Crystal & Case & Functional & Remark & ΔE$_{sol}$ (reactant NH$_3$, product H$_2$O) [eV per N] \\
\hline
unsupported 6-cation-layer Hf$_{0.5}$Zr$_{0.5}$O$_2$ ($\bar{1}$11) slab cleaved from the monoclinic P21/c phase & Hf and Zr in alternate planes, with 2 H2O taken up on each face, doped with 2 N for O and 1 O vacancy per 44 Å² cell, dopants in the second cation layer at the face with the higher vacuum level before doping & r2SCAN+rVV10 & not checked against measurements & 3.258 \\